{"formula": "Hf2CSn MAX phase", "sg": "P6_3/mmc", "xc": "r2SCAN", "remark": "without LO-TO splitting", "highest phonon wavenumber at q = 0 (without LO–TO splitting) [cm-1]": 582}
{"formula": "MoPN3", "sg": "Amm2", "xc": "PET-OMAD-S (machine-learned potential)", "bulk elastic modulus [GPa]": 201}